First-principles data

Task: estimate the HSE06 result for the (Zr_Al + Sc_Al) complex in wurtzite aluminium nitride (charge 0, spin 1/2, about C1 symmetry, nucleus: Al with 4 N at 1.84 to 1.91 Å, 5.35 Å from the atom with the most spin) (remark: the isotropic part lacks core polarization).
Answer: a_iso(²⁷Al) 15.3 MHz and ²⁷Al dipolar hyperfine coupling b (A_∥ = a_iso + 2b) 0.73 MHz

Q: What does HSE06 give for the (La_Al + Ga_Al) complex in alpha-aluminium oxide (R-3c, #167) (charge -1, spin 1/2, about C1 symmetry, nucleus: Al with 6 O at 1.84 to 1.98 Å, 3.67 Å from the atom with the most spin) (remark: this charge is never the stable one; the isotropic part lacks core polarization)?
A: The a_iso(²⁷Al) is 7.39 MHz and the ²⁷Al dipolar hyperfine coupling b (A_∥ = a_iso + 2b) is 0.36 MHz.